Simulation summary

HfCrAl6 (P4/mmm), Mo substituting for Cr, 1 in 4 / GGA-PBEsol / DOS within ~0.4 eV of EF: 0.402 states/eV per atom / spin polarisation in the vicinity of the Fermi level: 12.89 % / cell spin magnetic moment: 4.95 Bohr magnetons / largest local magnetic moment (spin contribution): 1.859 Bohr magnetons
Mg₃MoN₄ (C2/m), (100) surface plane, thickness t = 9.0 Å / SevenNet-l3i5+D3(BJ) (machine-learned potential) / surface formation energy: 0.78 J m⁻²
ScGaAlN3 (Cmc21), neutral H interstitial, 24-atom cell, from the pure elements / GGA-PBEsol / E_f: 1.57 eV
ilmenite-type magnesium metatitanate, barium replacing magnesium, site fraction 1/14 / r²SCAN / ΔE_sub: 2.10 eV
L12 Cu₃Zn, (111) surface plane, thickness t = 8.4 Å / MVS / DOS within ~0.2 eV of EF: 0.400 states/eV per atom
HfZr₃NbN₅ (I4mm), (110) surface plane, thickness t = 4.5 Å / DFT-LDA / calculated band gap: 0.00 eV
ZnSb2Te (R3m), Br substituting for Te, 1 in 7 / HSE06+D3(BJ) / calculated largest energy gap near the Fermi level: 0.286 eV / calculated energy gap between occupied and unoccupied states: 0.000 eV
Nb₅Cr (Cmmm), neutral hydrogen interstitial defect, supercell size: 24 atoms, chemical potential limit: Cr-rich / PET-OMat-S (machine-learned potential) / E_f: -0.37 eV
Pd3AuSn6 (R-3m), (11-20) surface, 4.4 Å film / r2SCAN+SOC (remark: doubtful: it includes the strain energy of another functional's geometry) / surface formation energy: 0.71 J m⁻²
Ag₂CO₃ (silver(I) carbonate) (P2₁/m) / DD-RSH-CAM / calculated largest energy gap near the Fermi level: 3.145 eV / calculated energy gap between occupied and unoccupied states: 3.145 eV [experiment: band gap = 2.5 eV (monoclinic)]
TaRu₂ (I4₁/amd), (001) surface plane, thickness t = 18.0 Å / WC / electron work function: 4.60 eV
matlockite-type BaFI (P4/nmm), (100) surface plane, thickness t = 9.2 Å / AM05 / surface formation energy: 0.34 J m⁻²
Sc₂Pt₉Zn (P4/mmm), neutral hydrogen interstitial defect, 24-atom supercell, referenced to the pure elements / GGA-PBEsol / E_f: 0.19 eV
Na₄CdHgSn₂Se₈ (P-42m) / PET-OMAD-S (machine-learned potential) / Hill-averaged shear modulus GH: 10.97 GPa / modulus of elasticity (Hill average): 29.05 GPa / max. Γ phonon freq. (computed cell): 242.3 1/cm / enthalpy of mixing ΔH_mix from the I-42m end members Na₂HgSnSe₄ and Na₂CdSnSe₄: 0.105 meV atom⁻¹ / ν_VRH: 0.325 / isotropic aggregate VP: 2.798 km/s
Ti₃Ta₂C₄ (C2/m), lead replacing tantalum, site fraction 1/6 / r²SCAN / unit-cell edge length a: 10.28 Å / unit-cell parameter b: 3.100 Å / c-axis length: 7.606 Å / mean distance between the dopant and its 4 nearest neighbours: 2.482 Å / relative variation of the volume per atom: 2.162 %
Sc₂Ag₂SnS₆ (C2/m), (010) surface plane, thickness t = 11.2 Å / r2SCAN+rVV10 / surface formation energy: 1.04 J m⁻²
MnSn₂SbO₈ (Cmmm) / GGA-PBEsol / DOS within ~0.4 eV of EF: 0.163 states/eV per atom / spin polarisation in the vicinity of the Fermi level: 88.58 % / largest local magnetic moment (spin contribution): 3.357 Bohr magnetons
ordered HgS₀.₅Se₀.₅ (I-42d), (110) surface plane, thickness t = 6.4 Å / DFT-LDA / ionization energy: 5.53 eV
Sc₂BiSbTe₆ (P1), bromine replacing tellurium (site 4 of 6), site fraction 1/18 / revTPSS / calculated largest energy gap near the Fermi level: 0.789 eV / calculated energy gap between occupied and unoccupied states: 0.000 eV
stannite-type Cu₂ZnGeTe₄, arsenic replacing copper, site fraction 1/8 / HSE / calculated energy gap between occupied and unoccupied states: 0.000 eV
La₂Ni₃ (Cmce) / GGA-PBEsol / ΔHf: -0.32 eV/atom
GaAl₃N₂As₂ (P3m1), tellurium replacing arsenic (next to 4 Al), site fraction 1/8 / vdW-DF-cx / DOS within ~0.4 eV of EF: 0.104 states/eV per atom
Co₆PtNi₂Al₃ (C2/m), neutral cobalt vacancy (next to 4 Al, 4 Co, 3 Ni and 1 Pt), 24-atom host supercell / HSE (remark: doubtful: the cells may be in different spin or electronic states, so their differences needn't come from the stated change) / DOS within ~0.4 eV of EF: 0.294 states/eV per atom / spin polarisation in the vicinity of the Fermi level: -11.93 % / cell spin magnetic moment: 20.76 Bohr magnetons / largest local magnetic moment (spin contribution): 1.767 Bohr magnetons
ZrAuGe₂ (P4/nmm), aluminum replacing germanium (next to 4 Ge and 4 Zr), site fraction 1/16 / r²SCAN / DOS within ~0.4 eV of EF: 0.422 states/eV per atom
Hf₃Zr₃TiN₈ (R-3m), neutral carbon interstitial defect, 60-atom host supercell / MS0 / DOS within ~0.4 eV of EF: 0.184 states/eV per atom
Cd2ZnS2Se (P3m1), neutral F interstitial, 24-atom cell / GGA-PBEsol (remark: doubtful: the moment doesn't fit the electron count, so bands are partly filled on this k-mesh) / cell spin magnetic moment: 0.549 Bohr magnetons / largest local magnetic moment (spin contribution): 0.059 Bohr magnetons
BaLaAlS₄ (P2₁/m), silicon replacing aluminum, site fraction 1/4 / HSE / calculated largest energy gap near the Fermi level: 2.551 eV / calculated energy gap between occupied and unoccupied states: 0.000 eV
Ca₃Zr₃Te₃SO₁₇ (P1) / HSE / calculated largest energy gap near the Fermi level: 3.280 eV / calculated energy gap between occupied and unoccupied states: 3.280 eV
TaTiV₃Cu (R3m) / SG4 / DOS within ~0.4 eV of EF: 1.194 states/eV per atom
MgSc2B6 (P6/mmm) / GGA-PBEsol (remark: without LO-TO splitting) / highest Γ-point phonon frequency: 777 1/cm
BaSrLa₂F₁₀ (I4/mmm) / PBEsol+D3 / calculated band gap: 5.50 eV
In₇AlP₂Sb₆ (Pm), hafnium replacing indium (site 3 of 7), site fraction 1/14 / r2SCAN+D3(BJ) (remark: doubtful) / ΔE_sub: 0.74 eV